Computed values

Compound, Case, Theory, Vibrational frequency in the harmonic approximation [cm^-1], "Harmonic vibrational frequency (64-site supercell, single k-point) [cm^-1]", ω_harm (defect H → D) [cm^-1], Harmonic wavenumber for ²⁸Si → ³⁰Si substitution at a site 1.51 Å from the H atom of the defect [cm^-1]
diamond cubic Si, "Se_Si–Hᵢ pair, charge +1, C3v symmetry, local vibrational mode: the highest of 2, mainly a stretch of Si-H", r2SCAN, 1966, 1944, 1411, 1964